the Bethe-Salpeter equation (on r2SCAN's bands, from G0W0's gap) run on KBH4 in P42/nmc, gap: G0W0 finished: computed first bright exciton energy (based on the G0W0 gap) = 8.40 eV
the Bethe-Salpeter equation (on r2SCAN's bands, from G0W0's gap) run on CsTa(PO4)2 in C2/m, gap: G0W0 finished: computed first bright exciton energy (based on the G0W0 gap) = 5.47 eV